Calculated properties

- amorphous Ga-Zn oxide (Ga:Zn = 1:2), O atom (neighbours Ga at 1.87 Å (which has 4 O), Zn at 1.94 Å (4 O), Zn at 2.02 Å (4 O), Zn at 2.06 Å (4 O)), defect-free, quenched sample 6: r2SCAN ΔSCF (remark: not checked against measurements; a learned potential made the glass) core-level O 1s binding-energy shift (relative to its element's mean in the defect-free film) 0.48 eV
- (001)Si/HfO$_2$ structure, O atom (bonded to 3 Hf at 2.00 to 2.12 Å; 2.6 Å from the defect's centre; 3.8 Å into the amorphous HfO2 from the interface) at an O vacancy (charge 0; 3.2 Å into the amorphous HfO2 from the interface) in a stack: r2SCAN ΔSCF on HSE06 geometries (remark: atoms' shifts narrowly missed their lab check; one small model of the interface) core-level O 1s binding-energy shift (relative to the mean line inside the amorphous HfO2 without the defect) 0.35 eV
- amorphous In$_2$O$_3$, O atom (neighbours In at 2.06 Å (which has 4 O), In at 2.10 Å (5 O), In at 2.21 Å (6 O); 2.65 Å from the defect) at an O vacancy (charge +2; the missing O was bonded to 3 In; nearest metals In at 2.1 Å, In at 2.2 Å, In at 2.5 Å, In at 3.4 Å and In at 3.8 Å): r2SCAN ΔSCF (remark: not checked against measurements; a learned potential made the glass; without the cell's charged background, about 0.2 eV higher per unit of positive charge) core-level O 1s binding-energy shift (relative to its element's mean in the defect-free film) 0.29 eV
- a-HfO$_2$ on a-InGa$_3$Zn$_2$O$_8$, O atom (bonded to 1 H at 0.98 Å and 2 Hf at 2.22 to 2.40 Å; bonded to the added H; 0.7 Å into the amorphous InGa3Zn2O8 from the interface) at interstitial H (charge +1; 0.9 Å into the amorphous InGa3Zn2O8 from the interface) in a stack: HSE06 ΔSCF (remark: atoms' shifts narrowly missed their lab check; one small model of the interface) core-level O 1s binding-energy shift (relative to the mean line inside the amorphous InGa3Zn2O8 without the defect) 0.71 eV
- amorphous phase of In-Ga-Zn-O with 1:2:1 cation stoichiometry, O atom (neighbours Ga at 1.82 Å (which has 4 O), Ga at 1.85 Å (4 O), Zn at 1.97 Å (4 O)), quenched structure 5, no defects: HSE06 ΔSCF on r2SCAN geometries (remark: not checked against measurements; a learned potential made the glass) core-level O 1s binding-energy shift (relative to its element's mean in the defect-free film) 0.01 eV
- amorphous ternary oxide containing gallium and zinc in a mole ratio of 2 to 1, O atom (of those within 4 Å) whose 1s level changes most at interstitial H (charge -1): r2SCAN ΔSCF (remark: not checked against measurements; a learned potential made the glass; without the cell's charged background, about 0.2 eV higher per unit of positive charge; some sites include a lasting rearrangement of the glass; most sites probably have a lower form) core-level O 1s binding-energy shift (relative to its element's mean in the defect-free film, mean over 32 sites) -0.30 eV, core-level O 1s binding-energy shift (relative to its element's mean in the defect-free film, lowest of 32 sites) -1.07 eV, core-level O 1s binding-energy shift (relative to its element's mean in the defect-free film, highest of 32 sites) 0.73 eV, core-level O 1s binding-energy shift (relative to its element's mean in the defect-free film, mean over the 14 sites where it's bonded to 2 Ga and 1 Zn) -0.39 eV, core-level O 1s binding-energy shift (relative to its element's mean in the defect-free film, mean over the 4 sites where it's bonded to 2 Ga and 2 Zn) -0.04 eV, core-level O 1s binding-energy shift (relative to its element's mean in the defect-free film, mean over the 7 sites where it's bonded to 3 Ga) -0.01 eV
- amorphous phase of In-Ga-Zn-O with 3:2:1 cation stoichiometry, O atom (neighbours Ga at 1.88 Å (which has 3 O), Zn at 1.93 Å (4 O), Zn at 1.95 Å (4 O), In at 2.29 Å (6 O); 2.81 Å from the defect) at an O vacancy holding two H (charge 0; as two H on metals; the missing O was bonded to 1 In and 2 Ga; nearest metals Ga at 2.1 Å, In at 2.1 Å, Ga at 2.4 Å, Ga at 3.2 Å and In at 3.7 Å): HSE06 ΔSCF on r2SCAN geometries (remark: not checked against measurements; a learned potential made the glass) core-level O 1s binding-energy shift (relative to its element's mean in the defect-free film) 0.08 eV
- amorphous ternary oxide containing indium and gallium in a mole ratio of 1 to 1, O atom (of a hydroxyl; neighbours In at 2.17 Å (which has 6 O), In at 2.40 Å (5 O), In at 2.47 Å (6 O); H at 0.972 Å; 0.97 Å from the defect) at an O vacancy holding two H (charge +2; as one H on metal and a hydroxyl; the missing O was bonded to 2 In and 1 Ga; nearest metals Ga at 1.8 Å, In at 2.3 Å, In at 2.9 Å, In at 3.7 Å and Ga at 3.7 Å): r2SCAN ΔSCF (remark: a learned potential made the glass; without the cell's charged background, about 0.2 eV higher per unit of positive charge) core-level O 1s binding-energy shift (relative to its element's mean in the defect-free film) 1.18 eV
- hydroxylated anatase TiO2(001), with 4.7 terminal OH per nm², O atom (bonded to H and O; donating an H bond to O) of intact adsorbed H2O2, coverage 0.78 per nm²: r2SCAN ΔSCF on r2SCAN+rVV10 geometries (remark: not checked against measurements; the real surface's full reconstruction is left out; less sure, as electrons probably drifted into a level that the hole pulls down) core-level O 1s binding-energy shift (relative to O bonded to H and O in gaseous H2O2) -1.54 eV, final-state (screening) part of the O 1s shift (relative to O bonded to H and O in gaseous H2O2) -2.40 eV
- a-SiO$_2$ on a-InGaZnO$_4$, O atom (bonded to 1 N at 1.26 Å and 1 Zn at 2.10 Å with an angle of 108°; bonded to the added N; 1.7 Å into the amorphous InGaZnO4 from the interface) at an O vacancy with added N (charge +5; 0.9 Å into the amorphous InGaZnO4 from the interface) in a stack: HSE06 ΔSCF (remark: atoms' shifts narrowly missed their lab check; one small model of the interface; includes a wider rearrangement of the stack; an unsure alignment; atoms move off their sites) core-level O 1s binding-energy shift (relative to the same atom without the defect) 3.22 eV
- amorphous phase of In-Ga-Zn-O with 2:1:2 cation stoichiometry, O atom (neighbours Ga at 1.85 Å (which has 4 O), Zn at 1.86 Å (3 O), Zn at 1.92 Å (4 O); 3.38 Å from the defect) at an O vacancy holding one H (charge +1; as H on metal; the missing O was bonded to 2 In and 1 Zn; nearest metals In at 2.1 Å, Zn at 2.5 Å, Zn at 2.6 Å, In at 2.7 Å and Zn at 3.2 Å): LAK ΔSCF on r2SCAN geometries (remark: not checked against measurements; a learned potential made the glass; without the cell's charged background, about 0.2 eV higher per unit of positive charge) core-level O 1s binding-energy shift (relative to its element's mean in the defect-free film) -0.15 eV
- amorphous ternary oxide containing gallium and zinc in a mole ratio of 5 to 1, O atom (neighbours Ga at 1.82 Å (which has 4 O), Ga at 1.86 Å (4 O), Zn at 2.03 Å (4 O)), quenched structure 8, no defects: HSE06 ΔSCF on r2SCAN geometries (remark: not checked against measurements; a learned potential made the glass) core-level O 1s binding-energy shift (relative to its element's mean in the defect-free film) 0.11 eV
- monoclinic ZrO$_2$, osmium-on-zirconium substitution, charge -2, atom: O with 3 Zr at 2.07 to 2.13 Å, 2.9 Å from the defect: HSE06 ΔSCF on r2SCAN geometries (remark: such values missed their lab check) core-level O 1s binding-energy shift (relative to the same site in the perfect crystal) -1.05 eV, core-level O 1s binding-energy shift (relative to the mean over O's sites in the perfect crystal) -0.81 eV
- amorphous In-Zn oxide (In:Zn = 2:1), O atom (of a hydroxyl; neighbours In at 2.19 Å (which has 6 O), In at 2.23 Å (5 O), In at 2.23 Å (5 O); H at 0.986 Å; 0.99 Å from the defect) at interstitial H (charge +1; as a hydroxyl; nearest metals Zn at 2.3 Å, In at 2.6 Å, In at 2.7 Å, In at 2.7 Å and In at 2.8 Å): LAK ΔSCF on r2SCAN geometries (remark: a learned potential made the glass; the structure isn't a minimum in HSE06; without the cell's charged background, about 0.2 eV higher per unit of positive charge) core-level O 1s binding-energy shift (relative to its element's mean in the defect-free film) 1.56 eV
- HfO$_2$/SiO$_2$ bilayer on (001)-oriented Si$_{0.75}$Ge$_{0.25}$ epitaxially strained to the Si lattice, O atom (bonded to 2 Si at 1.61 to 1.63 Å with an angle of 147°; 2.5 Å from the defect's centre; 1.0 Å into the amorphous SiO2 from the Si0.75Ge0.25/SiO2 interface at the channel's upper face) at an O vacancy with added F (charge +1; at the Si0.75Ge0.25/SiO2 interface at the channel's upper face) in a stack: PBEsol ΔSCF on HSE06 geometries (remark: atoms' shifts narrowly missed their lab check; one small model of the interface; the alloy is an ordered stand-in) core-level O 1s binding-energy shift (relative to the same atom without the defect) 0.57 eV, initial-state part of the O 1s shift (relative to the same atom without the defect) 0.73 eV, final-state (screening) part of the O 1s shift (relative to the same atom without the defect) -0.16 eV
- amorphous SiO2 between TiN(001) electrodes with 1.7 more O per nm², O atom (bonded to 2 Si at 1.57 to 1.59 Å with an angle of 154°; 2.5 Å from the defect's centre; 3.4 Å into the amorphous SiO2 from the electrode's outer plane) at interstitial O (1.8 Å into the amorphous SiO2 from the electrode's outer plane) in a stack: LAK ΔSCF on r2SCAN geometries (remark: atoms' shifts narrowly missed their lab check; one small model of the interface) core-level O 1s binding-energy shift (relative to the same atom without the defect) -0.03 eV
- TiN(001)/m-HfO$_2$(010)/TiN(001) stack with 7.5 extra O atoms per nm², O atom (bonded to 2 Ti at 1.92 to 2.11 Å and 1 Hf at 2.07 Å; 2.9 Å from the defect's centre; 1.8 Å into the monoclinic HfO2(010) from the electrode's outer plane) at N on O's site (1.5 Å into the monoclinic HfO2(010) from the electrode's outer plane) in a stack: PBEsol ΔSCF on r2SCAN geometries (remark: atoms' shifts narrowly missed their lab check; one small model of the interface; includes a wider rearrangement of the stack; the shift's zero is unsure by a few tenths of an eV) core-level O 1s binding-energy shift (relative to the mean line 3 to 5.5 Å from the metal in the monoclinic HfO2(010) without the defect) -1.11 eV, initial-state part of the O 1s shift (relative to the mean line 3 to 5.5 Å from the metal in the monoclinic HfO2(010) without the defect) -0.23 eV, final-state (screening) part of the O 1s shift (relative to the mean line 3 to 5.5 Å from the metal in the monoclinic HfO2(010) without the defect) -0.88 eV
- Al$_2$O$_3$/Al$_{0.25}$Ga$_{0.75}$N(0001) interface, O atom (bonded to 2 Al at 1.82 to 1.86 Å and 1 Ga at 2.06 Å; 2.8 Å from the defect's centre; 0.8 Å into the amorphous Al2O3 from the interface at the Ga face (0001) of Al0.25Ga0.75N) at an N vacancy with added F (charge 0; 0.6 Å into the Al0.25Ga0.75N from the interface at the Ga face (0001) of Al0.25Ga0.75N) in a stack: PBEsol ΔSCF on HSE06 geometries (remark: atoms' shifts narrowly missed their lab check; one small model of the interface; the glass has partly ordered) core-level O 1s binding-energy shift (relative to the mean line inside the amorphous Al2O3 without the defect) -0.26 eV, initial-state part of the O 1s shift (relative to the mean line inside the amorphous Al2O3 without the defect) 0.39 eV, final-state (screening) part of the O 1s shift (relative to the mean line inside the amorphous Al2O3 without the defect) -0.65 eV
- (0001)-oriented α-Al$_2$O$_3$ with its surface hydroxylated to 15.3 bridging OH per nm², O atom (in C4H10AlO3; bonded to 2 O) of the adsorbed product of the step O-AlEt2* + O3 → O-AlEt(CH2CH2-OOOH)* (earlier: AlEt3 monomer binds at O-H and loses Et as C2H6), adsorption density 0.73 nm⁻²: HSE06 ΔSCF on r2SCAN+rVV10 geometries (remark: not checked against measurements; the product may have lower forms; less sure, as electrons probably drifted into a level that the hole pulls down) core-level O 1s binding-energy shift (relative to O bonded to 2 O in gaseous O3) -8.18 eV
- amorphous Ga$_2$O$_3$, O atom (neighbours Ga at 1.77 Å (which has 4 O), Ga at 1.83 Å (4 O), Ga at 2.19 Å (6 O); 3.29 Å from the defect) at an O vacancy holding one H (charge +1; as H on metal; the missing O was bonded to 3 Ga; nearest metals Ga at 1.7 Å, Ga at 1.9 Å, Ga at 2.8 Å, Ga at 2.9 Å and Ga at 3.2 Å): r2SCAN ΔSCF (remark: not checked against measurements; a learned potential made the glass; without the cell's charged background, about 0.2 eV higher per unit of positive charge) core-level O 1s binding-energy shift (relative to its element's mean in the defect-free film) 0.20 eV
- amorphous phase of In-Ga-Zn-O with 1:3:2 cation stoichiometry, O atom (of a hydroxyl; neighbours Ga at 1.86 Å (which has 4 O), Zn at 2.07 Å (5 O); H at 0.969 Å; 0.97 Å from the defect) at interstitial H (charge -1; as a hydroxyl; nearest metals Ga at 2.3 Å, Zn at 2.5 Å, Zn at 3.0 Å, In at 3.2 Å and Zn at 3.4 Å): r2SCAN ΔSCF (remark: a learned potential made the glass; metals trap two of the electrons, and in HSE06 such forms are almost never as stable as charge +1; without the cell's charged background, about 0.2 eV higher per unit of positive charge) core-level O 1s binding-energy shift (relative to its element's mean in the defect-free film) 1.88 eV
- hydroxylated hexagonal La2O3(0001), with 10.0 OH per nm², surface O atom (bonded to 3 La, and to Si of the adsorbate; 0.2 Å below the adsorbate-free surface's top heavy atom) beside the adsorbed product of the step O-H* + Si2Cl6 → O-Si(SiCl3)Cl2* + HCl (SiCl3 = trichlorosilyl), coverage 0.83 per nm²: PBEsol ΔSCF on r2SCAN+rVV10 geometries (remark: its lab check passed, but had no case like this; one of several forms of this termination; the surface is metastable, as it has a lower form; the substrate's O line converged slowly; the product may have lower forms; a little less sure, as it converged slowly) core-level O 1s binding-energy shift (relative to the substrate's own line) 1.72 eV
- amorphous phase of In-Ga-Zn-O with 1:4:1 cation stoichiometry, O atom (neighbours Ga at 1.79 Å (which has 3 O), Zn at 1.92 Å (4 O), In at 2.22 Å (6 O); 2.28 Å from the defect) at an O vacancy holding one H (charge +1; as H on metal; the missing O was bonded to 1 In, 1 Ga and 1 Zn; nearest metals Ga at 1.9 Å, In at 2.1 Å, Zn at 2.2 Å, Ga at 3.5 Å and Zn at 3.6 Å): r2SCAN ΔSCF (remark: not checked against measurements; a learned potential made the glass; without the cell's charged background, about 0.2 eV higher per unit of positive charge) core-level O 1s binding-energy shift (relative to its element's mean in the defect-free film) -0.53 eV
- HfO$_2$ (monoclinic, (001) orientation) on SiO$_2$ (amorphous), O atom (bonded to 3 Hf at 1.97 to 2.26 Å; 5.0 Å from the defect's centre; 2.0 Å into the monoclinic HfO2 from the interface) at a regular Si atom (as a self-trapping site) (charge -2; 1.4 Å into the amorphous SiO2 from the interface) in a stack: HSE06 ΔSCF (remark: atoms' shifts narrowly missed their lab check; one small model of the interface; atoms move off their sites) core-level O 1s binding-energy shift (relative to the same atom without the defect) -1.77 eV